{"formula": "4H-SiC", "sg": "P63mc", "case": "Ca on Si's site, 4H polytype, quasi-cubic (k) Si site, charge +1, 3 unpaired electrons, no free-carrier scattering, 1e20 defects/cm³, averaged over directions", "xc": "r2SCAN + T-matrix and Boltzmann transport", "remark": "this method missed its lab check on dopants that give free carriers; the defect's scattering is probably a little low; leaves out scattering by the defect's spin or reorientation", "reduction of the lattice thermal conductivity at 300 K [%]": 64, "added thermal resistivity at 300 K [m K/kW]": 4.1}